HISS run on (001)-oriented CoPTi surface (Pnma, No. 62), film thickness 10.2 Å finished: work function = 3.51 eV
HSE06 hybrid DFT run on NiRuSi, (001) thin film, ≈10-Å-thick layer with the outermost Ni substituted by Co, indices in the ordered crystal's lattice basis (remark: doubtful) finished: work function = 4.44 eV
HSE06 hybrid DFT run on ZrAl2Si (I4/mmm), (100) surface, 5.7 Å film (remark: doubtful) finished: work function = 4.47 eV
r2SCAN meta-GGA run on (11-20)-oriented IrMn2N surface (P-6m2, No. 187), film thickness 4.0 Å (remark: doubtful: the cells may be in different spin or electronic states, so their differences needn't come from the stated change) finished: work function = 4.20 eV
PBEsol+SOC run on (10-10)-oriented CoGeMn surface (P63/mmc, No. 194), film thickness 3.5 Å finished: work function = 4.88 eV
HSE06 hybrid DFT run on (010)-oriented CoCu3 surface (C2/m, No. 12), film thickness 4.9 Å finished: work function = 4.24 eV
HSE06 hybrid DFT run on (10-10)-oriented Cu4Sc3Si2 surface (P-62m, No. 189), film thickness 11.0 Å finished: work function = 3.54 eV
DFT (PBEsol) run on (10-10)-oriented Pd2PtTe6 surface (R-3, No. 148), film thickness 8.1 Å finished: work function = 4.79 eV
HSE06 hybrid DFT run on (100)-oriented Ga2HfPd surface (Pnma, No. 62), film thickness 9.8 Å finished: work function = 4.21 eV
DFT (PBEsol) run on (110)-oriented TaTi8 surface (I4/mmm, No. 139), film thickness 18.4 Å finished: work function = 4.28 eV
DFT (PBEsol) run on (0001)-oriented Au3CaZn3 surface (P63/m, No. 176), film thickness 4.2 Å finished: work function = 3.62 eV
HSE06 hybrid DFT run on (110)-oriented HfSbTi2 surface (Cmcm, No. 63), film thickness 7.6 Å finished: work function = 3.62 eV
DFT (PBEsol) run on Pt2Se8SnTi, aluminum substitutional on platinum (site 1 of 2) in a sheet, 1/6 substitution finished: work function = 5.54 eV
HSE06 hybrid DFT run on (010)-oriented Co5GaMn6 surface (Cmmm, No. 65), film thickness 12.0 Å finished: work function = 4.02 eV
r2SCAN meta-GGA run on Al3PdSi2Y3, (10-10) thin film, ≈12-Å-thick layer with the outermost Y substituted by La, indices in the ordered crystal's lattice basis finished: work function = 2.12 eV
HSEsol run on (10-11)-oriented In7Mg2 surface (P-31m, No. 162), film thickness 8.4 Å finished: work function = 3.98 eV